DFT results

Ni3Au (R-3m, no. 166), shear strain of +1.5% between the [1-100] and [11-20] directions / PBEsol / magnetic moment 0.4 μ_B/atom; vs experiment: unstrained Ni0.75Au0.25 (alloy, Fm-3m): saturation moment per atom 0.32 μB (quenched solid solution, from saturation magnetisation extrapolated to 0 K)
YVTe4 (P-6m2, no. 187), 1.5 GPa / PBE / magnetic moment 0.2 μ_B/atom
Sb2MnO5 (Cmc21, no. 36) / r2SCAN / magnetic moment 0.0 μ_B/atom
A-type Gd2O3, -4.5% [1-100] uniaxial strain, lateral dimensions fixed / HSE06+D3(BJ) / magnetic moment 2.8 μ_B/atom
CrTiN2 (P4/mmm), +3.6% uniaxial strain along [001] / r2SCAN / magnetic moment 0.7 μ_B/atom
Cr4S3Se3 (R3, no. 146), under uniaxial strain of +1.6% in the [0001] direction / LAK / magnetic moment 0.0 μ_B/atom
Fe3Co3Ga2C (P4mm, no. 99), 4.5 GPa / PBEsol / magnetic moment 0.8 μ_B/atom
K3CoF5 (I4/mcm, no. 140) / PBE+U / magnetic moment 0.3 μ_B/atom